## BeSiP2 in I-42d
r2SCAN results
cell volume per atom: 16.7 A^3/atom